Simulation summary

## fcc Cu Σ9 (221)[1-10] symmetrical tilt grain boundary with Si impurity, 0.77 nm² per solute atom
RPBE results
remark: the same calculation in r2SCAN missed its lab check
E_seg,min (from a bulk Cu substitutional site, negative if bound): -0.20 eV